DFT results

Calculations on GeN2OSi (P2_1, No. 4) with PBE (remark: doubtful) yield a hole eff. mass (directional harmonic avg.) of 2.122 m_0. With PBE+D3(BJ), we obtain for Hf3S4Se2 (Cm, No. 8) ((010)-plane biaxial strain: +1%) a hole eff. mass (directional harmonic avg.) of 0.302 m_0, a strain energy of 1.149 meV atom⁻¹ and a mean in-plane normal stress in the tension-positive convention of 0.898 GPa. With SCAN, we obtain for Cl2Se3 (P2_1/c, No. 14) (-1.2% strain applied along the [100] axis) (remark: doubtful) a hole eff. mass (directional harmonic avg.) of 2.413 m_0. With TASK, we obtain for PbZnNCl (P3m1) a hole eff. mass (directional harmonic avg.) of 1.414 m_0. With PBEsol, we obtain for Cd2GeSiN4 (P21) a hole eff. mass (directional harmonic avg.) of 1.108 m_0. With PBEsol, we obtain for GeMgSr (F-43m, No. 216) a hole eff. mass (directional harmonic avg.) of 1.824 m_0, a G_VRH of 19.84 GPa, an aggregate Young's modulus Y (VRH) of 50.82 GPa, a stiffness matrix element C11 of 85.97 GPa and a stiffness matrix element C12 of 14.92 GPa. With r2SCAN+D3(BJ), we obtain for β-P4S5 ([100]–[010] shear strain: +5.4%) (remark: doubtful) a hole eff. mass (directional harmonic avg.) of 1.417 m_0. Calculations on BaSrCaMgSi2O8 (P3m1) with PBE (remark: doubtful) yield a hole eff. mass (directional harmonic avg.) of 2.843 m_0.